Simulation summary

| Crystal | Space group | Case | Method | Remark | Result |
|---|---|---|---|---|---|
| Ca2AsP5 | #8 | - | DFT-LDA | - | average DOS within approximately ±0.4 eV of the Fermi level 0.077 states/eV per atom |
| lanthanum hexaboride | #221 | Hf atom occupying a La lattice site (Hf_{La}), 1 out of 4 | SCAN | - | average DOS within approximately ±0.4 eV of the Fermi level 0.131 states/eV per atom |
| Si2CGe | #156 | P atom occupying a C lattice site (P_{C}) (site 3 of 4), 1 out of 12 | r2SCAN meta-GGA | - | average DOS within approximately ±0.4 eV of the Fermi level 0.150 states/eV per atom |
| Au4Ga7Al | #38 | neutral Au vacancy defect (Vac_{Au}) (next to 2 Al and 6 Ga), 24-site supercell | DFT (PBEsol) | - | average DOS within approximately ±0.4 eV of the Fermi level 0.337 states/eV per atom |
| Ga4AsSb3 | #160 | - | DFT (PBEsol) | doubtful | average DOS within approximately ±0.4 eV of the Fermi level 0.050 states/eV per atom |
| copper disulfide | #205 | - | DFT (PBEsol) | - | average DOS within approximately ±0.4 eV of the Fermi level 0.489 states/eV per atom |
| Hg2STe | #160 | I atom occupying a Te lattice site (I_{Te}), 1 out of 7 | r2SCAN+D4 | - | average DOS within approximately ±0.4 eV of the Fermi level 0.087 states/eV per atom |
| La2Al3In | Pmm2 | Hg substituting for Al (next to 3 Al), 1 in 12 | DFT (PBEsol) | - | average DOS within approximately ±0.4 eV of the Fermi level 0.593 states/eV per atom |
| TaNbC2 | #123 | neutral Nb vacancy defect (Vac_{Nb}), 32-site supercell | DFT-LDA | - | average DOS within approximately ±0.4 eV of the Fermi level 0.325 states/eV per atom |
| FeB-type lanthanum monosilicide | - | - | r2SCAN meta-GGA | - | average DOS within approximately ±0.4 eV of the Fermi level 0.759 states/eV per atom |
| Hf2Ge | #140 | - | revPBE | - | average DOS within approximately ±0.4 eV of the Fermi level 0.419 states/eV per atom |
| fcc aluminum | - | - | DFT (PBEsol) | - | average DOS within approximately ±0.4 eV of the Fermi level 0.399 states/eV per atom |
| D023 zirconium trialuminide | - | Hg atom occupying an Al lattice site (Hg_{Al}) (site 3 of 3), 16.7% Hg doping | WC | - | average DOS within approximately ±0.4 eV of the Fermi level 0.341 states/eV per atom |
| Be2YN2Br | #187 | - | r2SCAN meta-GGA | doubtful | average DOS within approximately ±0.4 eV of the Fermi level 0.199 states/eV per atom |
| SnGeTe3Se | - | isolated sheet | PBE+SOC | - | average DOS within approximately ±0.4 eV of the Fermi level 0.615 states/eV per atom |
| TiHf3NbC5 | Cm | - | optB88-vdW | - | average DOS within approximately ±0.4 eV of the Fermi level 0.220 states/eV per atom |
| NiCoSi4 | #166 | Pt atom occupying a Ni lattice site (Pt_{Ni}), 1 out of 4 | DFT-LDA | - | average DOS within approximately ±0.4 eV of the Fermi level 0.217 states/eV per atom |
| TiZrCN | #160 | B atom occupying a N lattice site (B_{N}) (next to 6 Ti), 12.5% B doping | r2SCAN meta-GGA | - | average DOS within approximately ±0.4 eV of the Fermi level 0.274 states/eV per atom |
| Ga6N3P2As | P3m1 | Mg substituting for Ga (site 1 of 6), 16.7% Mg | PBEsol+D3(BJ) | - | average DOS within approximately ±0.4 eV of the Fermi level 0.154 states/eV per atom |
| Ti6GaAlC2 | #123 | Mg atom occupying a Ti lattice site (Mg_{Ti}) (site 3 of 3), 16.7% Mg doping | DFT (PBEsol) | - | average DOS within approximately ±0.4 eV of the Fermi level 0.672 states/eV per atom |
| NbMoSSe3 | #156 | As atom occupying a S lattice site (As_{S}) (next to 3 Nb), 1 out of 6 | r2SCAN+D3(BJ) | - | average DOS within approximately ±0.4 eV of the Fermi level 0.368 states/eV per atom |
| ScTaMo4 | #216 | neutral Mo antisite on the Sc site (Mo_{Sc}), 24-site supercell | DFT (PBE) | - | average DOS within approximately ±0.4 eV of the Fermi level 0.713 states/eV per atom |
| W2MoC3 | #187 | - | DFT (PBE) | - | average DOS within approximately ±0.4 eV of the Fermi level 0.182 states/eV per atom |
| TiSn3S4Te4 | #12 | - | DFT-LDA | - | average DOS within approximately ±0.4 eV of the Fermi level 0.441 states/eV per atom |
| SrPbGe2O6 | #123 | neutral O vacancy defect (Vac_{O}) (site 1 of 2), 30-site supercell | vdW-DF-cx | doubtful: the average over energy may be far from the value at the Fermi level itself, and can even change the other way | average DOS within approximately ±0.4 eV of the Fermi level 0.007 states/eV per atom |
| 1T-iridium ditelluride | - | Nb atom occupying an Ir lattice site (Nb_{Ir}), 11.1% Nb doping | DFT (PBE) | - | average DOS within approximately ±0.4 eV of the Fermi level 0.465 states/eV per atom |
| Sr4Bi3 | #220 | - | r2SCAN meta-GGA | doubtful | average DOS within approximately ±0.4 eV of the Fermi level 0.552 states/eV per atom |
| Sr7Mg | #187 | - | PBE+D3(BJ) | doubtful | average DOS within approximately ±0.4 eV of the Fermi level 1.268 states/eV per atom |
| ZrSe | #194 | Hf atom occupying a Zr lattice site (Hf_{Zr}), 1 out of 18 | r2SCAN meta-GGA | - | average DOS within approximately ±0.4 eV of the Fermi level 0.379 states/eV per atom |
| LiTi3S6 | #164 | neutral Ti antisite on the Li site (Ti_{Li}), 40-site supercell | DFT-LDA | - | average DOS within approximately ±0.4 eV of the Fermi level 0.476 states/eV per atom |
| Ag2CuAl3 | #156 | In atom occupying an Al lattice site (In_{Al}) (next to 3 Ag and 9 Al), 1 out of 12 | DFT (PBE) | - | average DOS within approximately ±0.4 eV of the Fermi level 0.315 states/eV per atom |
| VNbO4 | #44 | - | LAK | - | average DOS within approximately ±0.4 eV of the Fermi level 0.067 states/eV per atom; near-E_F spin polarization 89.20 %; largest single-site spin moment (m_max) 1.693 Bohr magnetons |